Calculated properties

[PBEsol on HSE06 geometries] monoclinic zirconium dioxide, scandium on the zirconium site paired with carbon on the oxygen site, charge 0, spin 1/2, on the O site with 3 Zr at a mean 2.09 Å, about C1 symmetry, nucleus: O with 1 C at 1.41 Å, 1 Sc at 2.12 Å and 2 Zr at 2.14 to 2.76 Å, 1.41 Å from the atom with the most spin (remark: this charge is never the stable one): isotropic ¹⁷O hyperfine coupling a = -2.61 MHz, axial ¹⁷O hyperfine coupling b (A∥ = a + 2b) = -16.0 MHz, quadrupole coupling eQVzz/h of ¹⁷O = -7.03 MHz, net spin on the atom (in its Voronoi cell) = 0.102 electrons
[DD-PBE0 on HSE06 geometries] monoclinic hafnia, tantalum on the hafnium site paired with strontium on the hafnium site, charge 0, spin 1/2, about C1 symmetry, nucleus: O with 1 O at 2.08 Å and 4 Hf at 2.19 to 2.46 Å, 2.08 Å from the atom with the most spin: isotropic ¹⁷O hyperfine coupling a = -78.0 MHz, axial ¹⁷O hyperfine coupling b (A∥ = a + 2b) = -68.8 MHz, quadrupole coupling eQVzz/h of ¹⁷O = -6.36 MHz, net spin on the atom (in its Voronoi cell) = 0.420 electrons
[DD-PBE0 on HSE06 geometries] corundum (aluminum oxide), zinc on the aluminum site paired with fluorine on the oxygen site, charge +1, spin 1/2, about C1 symmetry, nucleus: O with 3 Al at 1.88 to 1.89 Å and 1 Zn at 2.17 Å, 2.57 Å from the atom with the most spin: isotropic ¹⁷O hyperfine coupling a = -10.5 MHz, axial ¹⁷O hyperfine coupling b (A∥ = a + 2b) = -8.01 MHz, quadrupole coupling eQVzz/h of ¹⁷O = 2.90 MHz, net spin on the atom (in its Voronoi cell) = 0.043 electrons
[DD-PBE0 on HSE06 geometries] beta-gallium(III) oxide (space group C2/m), lithium on the gallium site paired with iron on the gallium site, charge -1, spin 2, on the Ga site with 4 O at a mean 1.84 Å and the Ga site with 6 O at a mean 2.00 Å, about C1 symmetry, nucleus: O with 3 Ga at 1.88 to 2.09 Å and 1 Fe at 2.01 Å, 2.01 Å from the atom with the most spin: isotropic ¹⁷O hyperfine coupling a = -9.61 MHz, axial ¹⁷O hyperfine coupling b (A∥ = a + 2b) = -2.04 MHz, quadrupole coupling eQVzz/h of ¹⁷O = -2.09 MHz, net spin on the atom (in its Voronoi cell) = 0.042 electrons
[DD-PBE0 on HSE06 geometries] ordered Hf0.5Zr0.5O2 (space group Pc), scandium on the hafnium site paired with gallium on the hafnium site, polar orthorhombic phase, Hf and Zr in alternate (001) planes, charge -1, spin 1/2, about C1 symmetry, nucleus: O with 1 Hf at 2.03 Å, 1 Ga at 2.06 Å and 1 Zr at 2.15 Å, 2.52 Å from the atom with the most spin (remark: this charge is never the stable one): isotropic ¹⁷O hyperfine coupling a = -17.2 MHz, axial ¹⁷O hyperfine coupling b (A∥ = a + 2b) = -17.1 MHz, quadrupole coupling eQVzz/h of ¹⁷O = -2.06 MHz, net spin on the atom (in its Voronoi cell) = 0.099 electrons
[HSE06] rutile germania, rhodium on the germanium site, charge 0, spin 1/2, about D2h symmetry, nucleus: O with 3 Ge at 1.87 to 1.92 Å, 3.46 Å from the atom with the most spin, mean of 4 alike: isotropic ¹⁷O hyperfine coupling a = 0.93 MHz, axial ¹⁷O hyperfine coupling b (A∥ = a + 2b) = 0.27 MHz, quadrupole coupling eQVzz/h of ¹⁷O = 7.97 MHz, field-gradient asymmetry η = 0.04, net spin on the atom (in its Voronoi cell) = 0.001 electrons, net p spin on the atom (in its PAW sphere) = 0.001 electrons
[HSE06] HfSiO4 (space group I41/amd), Al on Si's site next to Si on Hf's site, charge -2, spin 1/2, about C1 symmetry, nucleus: O with 2 Si at 1.65 to 1.77 Å and 1 Hf at 2.25 Å, 1.77 Å from the atom with the most spin: isotropic ¹⁷O hyperfine coupling a = -17.3 MHz, axial ¹⁷O hyperfine coupling b (A∥ = a + 2b) = -5.87 MHz, quadrupole coupling eQVzz/h of ¹⁷O = 4.09 MHz, field-gradient asymmetry η = 0.49, net spin on the atom (in its Voronoi cell) = 0.031 electrons, net s spin on the atom (in its PAW sphere) = 0.002 electrons
[r2SCAN on HSE06 geometries] A-lanthana, oxygen interstitial paired with hafnium on the lanthanum site, charge +2, spin 1/2, about C1 symmetry, nucleus: O with 1 Hf at 2.05 Å and 3 La at 2.43 to 3.03 Å, 2.43 Å from the atom with the most spin (remark: in a test radical the isotropic part was over 25% off the all-electron value): isotropic ¹⁷O hyperfine coupling a = -55.5 MHz, axial ¹⁷O hyperfine coupling b (A∥ = a + 2b) = -44.0 MHz
[DD-PBE0 on HSE06 geometries] bixbyite indium(III) oxide, zinc on the indium site paired with nitrogen on the oxygen site, charge +1, spin 1/2, on the In site with 6 O at a mean 2.19 Å, about C1 symmetry, nucleus: O with 4 In at 2.14 to 2.24 Å, 2.73 Å from the atom with the most spin: isotropic ¹⁷O hyperfine coupling a = -16.0 MHz, axial ¹⁷O hyperfine coupling b (A∥ = a + 2b) = -6.01 MHz, quadrupole coupling eQVzz/h of ¹⁷O = 1.71 MHz, net spin on the atom (in its Voronoi cell) = 0.034 electrons
[HSE06] tetragonal SrTiO3 (space group I4/mcm), Pd on Ti's site, charge -1, spin 1/2, about C1 symmetry, nucleus: O with 1 Ti at 1.94 Å, 1 Pd at 1.99 Å and 4 Sr at 2.62 to 2.89 Å, 1.99 Å from the atom with the most spin (remark: some of the distortion may be the host's own): isotropic ¹⁷O hyperfine coupling a = -15.7 MHz, axial ¹⁷O hyperfine coupling b (A∥ = a + 2b) = -2.53 MHz, quadrupole coupling eQVzz/h of ¹⁷O = -6.09 MHz, field-gradient asymmetry η = 0.02, net spin on the atom (in its Voronoi cell) = 0.011 electrons, net s spin on the atom (in its PAW sphere) = 0.002 electrons
[HSE06] cubic Y2O3 (space group Ia-3), Ca on Y's site next to Ge on Y's site, charge +2, spin 1, on the Y site with 6 O at a mean 2.28 Å and the Y site with 6 O at a mean 2.28 Å, about C1 symmetry, nucleus: O with 4 Y at 2.21 to 2.37 Å, 6.49 Å from the atom with the most spin: isotropic ¹⁷O hyperfine coupling a = -8.17 MHz, axial ¹⁷O hyperfine coupling b (A∥ = a + 2b) = -7.45 MHz, quadrupole coupling eQVzz/h of ¹⁷O = -1.32 MHz, field-gradient asymmetry η = 0.72, net spin on the atom (in its Voronoi cell) = 0.086 electrons, net s spin on the atom (in its PAW sphere) = 0.003 electrons
[DD-PBE0 on HSE06 geometries] periclase (magnesium oxide), magnesium monovacancy paired with gallium on the magnesium site, charge 0, spin 1/2, about Cs symmetry, nucleus: O with 6 Mg at 2.08 to 2.14 Å, 2.94 Å from the atom with the most spin, mean of 2 alike (remark: HSE06, which gave the structure, may spread the hole too far): isotropic ¹⁷O hyperfine coupling a = -2.55 MHz, axial ¹⁷O hyperfine coupling b (A∥ = a + 2b) = -4.15 MHz, quadrupole coupling eQVzz/h of ¹⁷O = -0.64 MHz, net spin on the atom (in its Voronoi cell) = 0.022 electrons
[DD-PBE0 on HSE06 geometries] alpha-quartz silica, copper interstitial defect paired with sulfur on the oxygen site, charge 0, spin 1/2, about C1 symmetry, nucleus: O with 2 Si at 1.62 Å, 3.21 Å from the atom with the most spin (remark: this charge is never the stable one): isotropic ¹⁷O hyperfine coupling a = -7.28 MHz, axial ¹⁷O hyperfine coupling b (A∥ = a + 2b) = -0.68 MHz, quadrupole coupling eQVzz/h of ¹⁷O = -5.23 MHz, net spin on the atom (in its Voronoi cell) = 0.010 electrons
[r2SCAN on HSE06 geometries] zircon-type ZrSiO4, nitrogen on the oxygen site paired with fluorine on the oxygen site, charge -1, spin 1/2, about Cs symmetry, nucleus: O with 1 Si at 1.61 Å and 2 Zr at 2.19 to 2.21 Å, 2.21 Å from the atom with the most spin, mean of 2 alike (remark: this charge is never the stable one; in a test radical the isotropic part was over 25% off the all-electron value): isotropic ¹⁷O hyperfine coupling a = 2.09 MHz, axial ¹⁷O hyperfine coupling b (A∥ = a + 2b) = -1.08 MHz